Simulation summary

elemental selenium (Se) [P3₁21] | r²SCAN+D3(BJ) (remark: doubtful: it relaxed to a cell whose proportions differ from the given one's by over 8%) | effective mass of electrons 0.22 m_0
anhydrous magnesium chloride (MgCl₂) [P4₂/mnm], +2% biaxial strain in the (001) plane | PBE+D3 | effective mass of electrons 0.36 m_0
ScIn₂YN₄ [C2/m] | DFT (PBEsol) | effective mass of electrons 0.21 m_0
YSc3Al2N6 [Cm], -1.5% uniaxial strain along [001] | DFT (PBE) | effective mass of electrons 0.29 m_0